Calculated properties

[MoO<sub>2</sub>(C<sub>2</sub>H<sub>4</sub>NO<sub>2</sub>)(OH)(H<sub>2</sub>O)] in aqueous solution, distorted octahedral, singlet, ligand bound by 1 amine N and 1 carboxyl O; ligand, in any protonation state: glycinate; B3LYP-D4/C-PCM with no outer waters; bond length from Mo to the ligand's carboxyl O: 2.042 Å; bond length from Mo to the ligand's amine N: 2.339 Å; shortest bond length from Mo to oxo: 1.697 Å; longest bond length from Mo to oxo: 1.711 Å; bond length from Mo to hydroxide: 1.901 Å; bond length from Mo to water: 2.417 Å